Crystal; Case; Method; Remark; Result
a-SiO2 with an OH site density of 4.1 sites/nm²; "reaction O-H* + RuCp2 → O-Ru(C5H5)* + CpH (RuCp2 = bis(cyclopentadienyl)ruthenium) at a full inhibitor layer of butylphosphonic acid (bound by BuPO3H2 + OH* → PC4H10O3* + H2O; 3.4 per nm²), less one molecule per cell,, 1.45 nm² cell"; r²SCAN+rVV10; "not checked against measurements; an unconfirmed saddle; one patch of a glass that a learned potential made; the slab has a lower form"; "TS energy relative to separated reactants 1.41 eV; reaction barrier from the adsorbed state 2.31 eV; inhibitor-induced shift in transition-state energy (inhibited minus uninhibited surface, each at its best site) 0.83 eV"
low-density amorphous structure of InGaZnO4 at 5.24 grams per cubic centimetre; "O atom (bonded to 3 In and 1 Zn; 2.74 Å from the defect) at an O vacancy holding one H (charge -1; as H on metal; the missing O was bonded to 2 In and 2 Zn; nearest metals In at 1.7 Å, Zn at 1.8 Å, In at 2.1 Å, Zn at 2.3 Å and Ga at 3.4 Å)"; LAK on r²SCAN geometries; "such values missed their lab check; a learned potential made the glass; it may ionize in a larger cell; metals trap two of the electrons, and in HSE06 such forms are almost never as stable as charge +1"; ¹⁷O QCC (C_Q) 1.87 MHz
gas-phase reaction Zr(NMe2)4(thf) → Zr(NMe2)4 + THF; thf: tetrahydrofuran; r²SCAN-D4//PBE0-D3(BJ); not checked against measurements; bond strength as the dissociation enthalpy at T = 298 K 47.9 kJ mol⁻¹
CH2C(CH)CH2O adsorbed on the Ru(10-15) surface; -; rev-vdW-DF2; this method missed its lab check; ΔEf (vs. CH4(g), H2O(g), H2(g)) 2.88 eV
gaseous Si(CH2Ph)(OMe)3; name: (benzyl)trimethoxysilane; ωB97M-V//ωB97X-D3(BJ); -; cation relaxation energy (E_relaxed − E_neutral geometry) -0.51 eV
Al2O3(0001) (α phase, clean surface); ordered monolayer of the phosphonic acid C12H11O3P (R-PO(OH)2 → RPO3H* + H*, R = biphenyl-4-yl, H* on a surface anion); optB88-vdW on rev-vdW-DF2 geometries; "not checked against measurements; a small difference, which magnifies errors; at one density or more, protons moved, so the layer isn't quite the equation's product; at one density or more, includes a rearrangement of the surface"; "reaction energy per additional molecule as coverage goes from 2.56 to 3.41 nm⁻² (negative if favourable) -2.9 eV; reaction energy per additional molecule as coverage goes from 3.41 to 5.11 nm⁻² (negative if favourable) -4.4 eV"
Al at the Σ3 (111)[1-10] symmetric tilt grain boundary (coherent twin) in fcc Cu; substituting for Cu, 3.01 solute atoms per nm²; PBEsol + Landauer transport; "the same calculation in r2SCAN missed its lab check on pure metals' clean boundaries; the solute hardly binds there; the solute's site lies off the boundary plane; may not be converged"; "solute contribution to the specific grain boundary resistance 0.0327 fΩ m²; RA 0.0593 fΩ m²; mean electron reflectivity 6.20 %; conductance per area from the Landauer formula 1.045 ×10¹⁵ S/m²"
Mo(110)-(2×1)-O (θ = 1/2, 3-fold hollow sites); "C atom (in C2H5O; bonded to 3 H and C) of reacted SiMe3(OEt) (split into C3H9Si (on O) and C2H5O (on Mo)), coverage 0.89 per nm²"; RPBE ΔSCF on r²SCAN+rVV10 geometries; "not checked against measurements; other products may be lower"; core-level C 1s binding-energy shift (relative to C bonded to 3 H and C in gaseous SiMe3(OEt), after adding the adsorbate-free surface's work function) -0.52 eV
the reaction CH3CH(CH3)NCH* + O* → CH3CH(CH3)NC* + OH* on Ni(111); -; rev-vdW-DF2; not checked against measurements; ΔEr (each adsorbed species calculated separately) 0.04 eV
gaseous InCl3(CO); name: carbonyltrichloroindium; ωB97X-D3(BJ); -; "zero point energy (ZPE) 0.275 eV; lowest harmonic frequency 42 cm-1; highest harmonic frequency 2311 cm-1"
CHOH* → COH* + H* on the Ni/Si-terminated NiSi(010) surface (lattice parameters b < a < c); -; optB88-vdW//rev-vdW-DF2; not checked against measurements; ΔEr (each adsorbed species calculated separately) 0.32 eV
monoclinic HfO2; interstitial Au, in its lowest form at each charge; hybrid DFT (HSE06); not checked against measurements; "min eig(Pij), elastic dipole tensor, q = +3, EF − E_VBM = 0 (positive for expansion) 12.0 eV; middle of the three eigenvalues of the elastic dipole P, charge state q = +3, Fermi level pinned at the VBM, P > 0 for expansion 21.9 eV; maximum eigenvalue of the elastic dipole tensor Pij for q = +3 and EF = E_VBM (positive = expansive) 24.1 eV"